DFT results

r²SCAN+rVV10 gives a free-standing (011) film of 8 cation layers cut from monoclinic (P21/c) Hf0.5Zr0.5O2 (Hf and Zr in alternate planes, with 3 NH3 taken up on each face per 38 Å² cell) (remark: not checked against measurements; sensitive to the arrangement of H) a mean bond length of OH bound to 2 cations (at the face with the lower vacuum level) of 2.20 Å and a mean Bader charge of OH bound to 2 cations (at the face with the lower vacuum level) of -0.71 e.